First-principles data

At the DFT (LDA) level, orthorhombic Al1 As1 In1 P1 in Pmm2, no. 25 (+3% uniaxial strain along [001], other dimensions held) shows a calculated band gap of 0.67 eV.
At the DFT (r2SCAN) level, Zr2Ag2Mg3Sn in Fmmm shows a calculated band gap of 0.00 eV.
At the DFT (PBEsol) level, cubic Cs<sub>3</sub>YF<sub>6</sub> (cesium yttrium fluoride) in Fm-3m, no. 225 shows a calculated band gap of 5.84 eV.
According to HSE03, tetragonal Ru<sub>2</sub>Al<sub>3</sub> intermetallic in I4/mmm, no. 139 has a calculated band gap of 0.00 eV.
At the r²SCAN0 level, monoclinic P1 S2 in C2, no. 5 shows a calculated band gap of 3.77 eV.
According to revTPSS, rhombohedral Mg2 O8 Sb2 Sr1 in R-3, no. 148 (+2.25% biaxial strain in the (0001) plane) has a calculated band gap of 2.02 eV.
According to rVV10, monoclinic C<sub>18</sub>H<sub>10</sub>Br<sub>2</sub>N<sub>2</sub>O<sub>4</sub> in P2<sub>1</sub>/c, no. 14 (remark: doubtful: the cell's symmetry or starting geometry may have kept it from a lower structure) has a calculated band gap of 0.00 eV.
According to WC, orthorhombic Cs<sub>2</sub>AuBi intermetallic in Cmcm, no. 63 (-1.5% biaxial strain in the (001) plane) has a calculated band gap of 0.76 eV.
At the hybrid DFT (HSE06) level, NbRu2Li in Fm-3m shows a calculated band gap of 0.00 eV.
According to PBEsol+SOC, monoclinic UV<sub>2</sub>O<sub>6</sub> (uranium vanadium oxide) in C2/m, no. 12 (remark: doubtful) has a calculated band gap of 0.00 eV.
At the hybrid DFT (HSE06) level, trigonal ScBiO<sub>3</sub> (scandium bismuth oxide) in P-3m1, no. 164 shows a calculated band gap of 2.79 eV.
According to r²SCANh, monoclinic Cd<sub>2</sub>Hg<sub>3</sub>ZnS<sub>6</sub> (cadmium mercury zinc sulfide) in Cm, no. 8 (at 4 GPa) has a calculated band gap of 1.32 eV.
According to SCAN+rVV10, trigonal C<sub>6</sub>H<sub>10</sub>O<sub>3</sub> in P3<sub>2</sub>, no. 145 (at 6 GPa) has a calculated band gap of 4.75 eV.
According to hybrid DFT (HSE06), trigonal Nb1 Se5 Te3 W3 in P3m1, no. 156 has a calculated band gap of 0.00 eV.
According to TPSS, tetragonal Hg1 K2 Se4 Si1 in I-42m, no. 121 (on the lattice of K2HgGeSe4) has a calculated band gap of 1.85 eV.
At the HSEsol level, SrLa2Se2F4 in I4/mmm shows a calculated band gap of 2.09 eV.